Compound & System & Functional & Remark & Result \\
\hline
freestanding (001)-oriented ZrO$_2$ thin film 6 cation layers thick, cut from the ferroelectric orthorhombic Pca2_1 phase & polar along c, 1 N_O (positive face) and 1 F_O (negative face) per 27 Å² surface cell & r2SCAN+rVV10 & not checked against measurements & mean nearest-neighbor cation–anion distance in cation layer 1 from the polarization's positive face 2.084 Å; mean nearest-neighbor cation–anion distance in cation layer 2 from the polarization's positive face 2.146 Å; mean nearest-neighbor cation–anion distance in cation layer 3 from the polarization's positive face 2.150 Å; mean nearest-neighbor cation–anion distance in cation layer 4 from the polarization's positive face 2.149 Å; mean nearest-neighbor cation–anion distance in cation layer 5 from the polarization's positive face 2.149 Å; mean nearest-neighbor cation–anion distance in cation layer 6 from the polarization's positive face 2.101 Å \\
a free-standing (111) film of 5 cation layers cut from polar orthorhombic (Pca21) HfO2 & polar axis c, with 1 HF taken up on each face per 45 Å² cell & r2SCAN+rVV10 & not checked against measurements & mean nearest-neighbor cation–anion distance in cation layer 1 from the polarization's positive face 2.108 Å; mean nearest-neighbor cation–anion distance in cation layer 2 from the polarization's positive face 2.123 Å; mean nearest-neighbor cation–anion distance in cation layer 3 from the polarization's positive face 2.121 Å; mean nearest-neighbor cation–anion distance in cation layer 4 from the polarization's positive face 2.120 Å; mean nearest-neighbor cation–anion distance in cation layer 5 from the polarization's positive face 2.106 Å \\
vacuum-separated Hf$_{0.5}$Zr$_{0.5}$O$_2$ (001) slab containing 5 cation planes and constructed from the tetragonal structure (space group P42/nmc) & pristine surface, alternating planes of hafnium and zirconium, indexed using lattice parameters 3.6, 3.6 and 5.2 Å & r2SCAN+rVV10 & not checked against measurements & ⟨d$_{bond}$⟩ in cation layer 1 from the surface (both faces averaged) 2.048 Å; ⟨d$_{bond}$⟩ in cation layer 2 from the surface (both faces averaged) 2.107 Å; ⟨d$_{bond}$⟩ in cation layer 3 from the surface (both faces averaged) 2.122 Å \\